First-principles data

Q: What does PBEsol+U give for the (100) surface of rutile VO2 (P42/mnm) (9.1 Å film)?
A: The net moment is 0.33 μB/atom.